Computed values

At the DFT (r2SCAN) level, Mo8VTaGe3Si3 (C2, monoclinic) shows a density of electronic states g(E) within roughly 0.4 eV on either side of the Fermi level of 0.610 states/eV per atom and a V2Mo8Ge3Si3–Ta2Mo8Ge3Si3 mixing energy (C2 endmembers as reference) of -4.260 meV per atom.

According to PBE+D3(BJ), Sc4Sb3AsSe8Te4 (R3m, rhombohedral) has a heat of formation of -0.8 eV per atom.

At the PBE+D3(BJ) level, an isolated sheet of TaSe2 (P63/mmc, hexagonal) (3L) shows a mean nearest-neighbor separation of 2.596 Å, a height difference Δz between the highest and lowest atoms of 16.09 Å and a mean layer spacing of 6.358 Å.

According to DFT (PBEsol), MgLi2 (Cmcm, orthorhombic) has a density of electronic states g(E) within roughly 0.4 eV on either side of the Fermi level of 0.486 states/eV per atom.

At the DFT (PBEsol) level, Na3PN2O6 (Imm2, orthorhombic) (remark: doubtful) shows a hole effective mass (harmonic mean over directions) of 7.639 mₑ.

At the PET-OMAD-S (machine-learned potential) level, a (001) slab of ReSi (P213, cubic) (4.8 Å thick) shows an E_surf of 2.2 J/m2.

According to PW91, a slab model of the (111) surface of PtFe3 (roughly 9 angstroms thick) (remark: doubtful) has a spin polarization near EF of -75.44 %.

At the DFT (PBEsol) level, a (11-20) slab of Cd2PI (P3m1, trigonal) (10.9 Å thick) shows an ionisation energy of 5.0 eV.